Computed values

[r2SCAN meta-GGA] Ca3UO6 (R-3): r2SCAN Boltzmann-transport lattice thermal conductivity κ_l along the best-conducting direction at 300 K = 6.29 W/(m·K)